formula & case & theory & computed Kohn–Sham gap in the local-density approximation (LDA) [eV] \\
\hline
pyrochlore Lu$_{2}$Ti$_{2}$O$_{7}$ & compare: structure & DFT-LDA & 2.55 \\